First-principles data

Calculations on Mn2TaO5 (Cmcm) with r2SCAN+U yield a manganese electric field gradient (V_zz) of 3.15 ×10²¹ V/m², a (V_xx − V_yy)/V_zz at the Mn site of 0.33, an unsigned quadrupole coupling constant (QCC) of Mn of 25.1 MHz, a maximum manganese nuclear quadrupole resonance (NQR) frequency of 7.39 MHz, a tantalum electric field gradient (V_zz) of 8.42 ×10²¹ V/m² and a (V_xx − V_yy)/V_zz at the Ta site of 0.68.